| crystal | space group | theory | remark | total energy with respect to the I4̄m2 structure [meV atom⁻¹] |
|---|---|---|---|---|
| GeSn | P6₃mc | PBEsol | - | -55.71 |
| GST-124 | R3m | MACE-MPA-0 (machine-learned potential) | doubtful: it includes the strain energy of another functional's geometry | -93.59 |
| PbSi | P6₃mc | RPBE | doubtful: it includes the strain energy of another functional's geometry | -165.9 |
| InSi | Pm3̄m | r²SCAN | doubtful: it includes the strain energy of another functional's geometry | 144.4 |
| wurtzite SiGe | P63mc | PBE | - | -270.7 |
| α-quartz SiO2 | P3221 | PBEsol | - | -23.70 |
| PbGe | P63mc | PBE | doubtful: it includes the strain energy of another functional's geometry | -14.73 |